crystal & symmetry & system & functional & remark & result \\
\hline
LaCoAl6 & P4/mmm & - & PBEsol & - & bulk elastic modulus 92 GPa \\
BaPt$_4$Mg & F-43m & - & rSCAN & - & density of electronic states g(E) within roughly 0.2 eV on either side of the Fermi level 0.806 states/eV per atom \\
Si$_3$GeSn$_2$ & I-4m2 & +2% biaxial strain in the (001) plane & B3LYP & - & calculated lowest direct band-gap energy E$_{dir}$ 0.876 eV \\
BaPtZnIn & R3m & +0.75% uniaxial strain along [0001] & HSE06 & - & calculated E$_g$ 0.00 eV \\
Cs$_2$Ga$_2$As$_2$O & C2/m & +6.75% shear strain between [100] and [010] & PBE0 & - & calculated E$_g$ 2.28 eV \\
TiW$_2$CN$_2$ & Amm2 & - & PBEsol & - & atomic volume 10.0 Å³/atom \\
CaPdZn$_6$ & P4/mmm & - & MACE-MPA-0 (machine-learned potential) & - & formation energy per atom -0.23 eV/atom \\
Ag5Al & P4/mmm & at 6 GPa & r2SCAN & - & atomic volume 16.1 Å³/atom \\
Sc$_3$Rh$_2$Pt & P4/mmm & - & PET-MAD-S 1.6 (machine-learned potential) & - & G$_{VRH}$ 49.01 GPa; VRH-averaged elastic modulus E 130.8 GPa; elastic stiffness constant C$_{11}$ 183.8 GPa; elastic stiffness constant C$_{12}$ 102.5 GPa; elastic stiffness constant C$_{13}$ 108.2 GPa; elastic stiffness constant C$_{33}$ 176.6 GPa \\
TaIr & Cmmm & on the lattice of VIr & HSE12s & without LO-TO splitting & maximum zone-center phonon frequency (no LO-TO splitting) 285 cm-1 \\
Ti$_3$Mg$_2$ & R-3m & - & PBEsol+DMFT & - & max. long-lived d moment (PM state) 0.682 Bohr magnetons; largest instantaneous d-shell magnetic moment 1.852 Bohr magnetons; quasiparticle mass renormalisation 1.508 \\
YV2Ga2 & I4/mmm & - & LDA & - & formation energy per atom -0.32 eV/atom \\
CsPbBiI$_6$ & P312 & - & HISS & - & calculated E$_g$ 3.57 eV \\
TiZrZn2 & P4/mmm & - & SevenNet-0 (machine-learned potential) & - & elastic stiffness constant C$_{11}$ 102.7 GPa; elastic stiffness constant C$_{12}$ 109.0 GPa; elastic stiffness constant C$_{13}$ 119.3 GPa; elastic stiffness constant C$_{33}$ 116.8 GPa; elastic stiffness constant C$_{44}$ 33.82 GPa \\
Ti$_2$MoWGe$_4$Si$_4$ & C222 & - & HSE03 & - & calculated E$_g$ 0.00 eV \\
Sc$_2$TiAuC & P4/mmm & at 4 GPa & PBEsol & without LO-TO splitting & maximum zone-center phonon frequency (no LO-TO splitting) 566 cm-1 \\
4H-Ag & P63/mmc & +2% biaxial strain in the (0001) plane & HSE06 & doubtful & E$_{strained}$ − E$_{unstrained}$ 6.872 meV/atom \\
TiAu$_2$ & I4/mmm & +2.4% biaxial strain in the (100) plane, other dimensions held & HSE06 & - & density of electronic states g(E) within roughly 0.2 eV on either side of the Fermi level 0.329 states/eV per atom; spin polarisation of the electronic states near the Fermi level 24.26 %; highest spin magnetic moment among all atomic sites 0.886 Bohr magnetons; E$_{strained}$ − E$_{unstrained}$ 15.50 meV/atom; direction-averaged in-plane stress σ$_{ip}$ (positive for tension) 5.683 GPa \\
KNaTiF$_6$ & P312 & +3% biaxial strain in the (10-10) plane, other dimensions held & HSE06 & - & calculated E$_g$ 7.24 eV \\
Si7C & Pmm2 & +1.2% uniaxial strain along [010] & LDA & - & E$_{strained}$ − E$_{unstrained}$ 1.363 meV/atom; axial stress under uniaxial loading (tensile positive) 2.052 GPa \\
In$_3$AlS$_6$ & Cm & at 2 GPa & r2SCAN+D3(BJ) & without LO-TO splitting & maximum zone-center phonon frequency (no LO-TO splitting) 550 cm-1 \\
BaSrF$_2$ & R-3m & +3% biaxial strain in the (0001) plane & r2SCAN+SOC & - & density of electronic states g(E) within roughly 0.2 eV on either side of the Fermi level 0.224 states/eV per atom; mean Fermi speed 2.769 10⁵ m/s; E$_{strained}$ − E$_{unstrained}$ 10.68 meV/atom; direction-averaged in-plane stress σ$_{ip}$ (positive for tension) 1.921 GPa \\
NbSn$_2$ & I4/mmm & - & r2SCAN & - & formation energy per atom -0.06 eV/atom \\
Zr$_2$ZnN & R-3m & - & PBEsol & - & bulk elastic modulus 135 GPa \\
Mg5Se2STe2 & Cm & - & revTPSS & - & calculated E$_g$ 2.06 eV \\
Cs$_2$TeBr$_3$Cl$_3$ & Cm & - & PBEsol & doubtful: it relaxed to a cell whose proportions differ from the given one's by over 8% & bulk elastic modulus 11 GPa \\
Sr2Ca2Mg2AsP3 & Cm & - & HISS & - & conduction-band effective mass 0.35 m₀ \\
ZnSiAs$_2$ & R3m & +2% biaxial strain in the (11-20) plane & PBEsol & - & minimum optical phonon frequency ω$_{min}$ at the Γ point (imaginary modes negative) 63.06 cm-1 \\
KNaTeBrCl5 & P1 & - & r2SCAN & - & mass density 2.568 g/cc; average nearest-neighbor distance ⟨d$_{NN}$⟩ 2.667 Å; cell parameter a 6.763 Å; b 6.975 Å; c 7.049 Å; mean nearest-neighbour (NN) distance of bromine for a coordination number of 3 3.015 Å \\
In2BP3 & I-4m2 & -1.5% uniaxial strain along [001] & r2SCAN & - & calculated E$_g$ 0.52 eV \\
Hf$_2$Sn$_2$PtS$_{10}$ & P-3m1 & - & rVV10 & - & elastic stiffness constant C$_{13}$ 14.94 GPa; elastic stiffness constant C$_{33}$ 37.65 GPa; elastic stiffness constant C$_{44}$ 10.87 GPa; Poisson's ratio (Hill) 0.246 \\
Hf$_3$NbRu$_2$ & I-4m2 & - & HISS & - & calculated E$_g$ 0.00 eV \\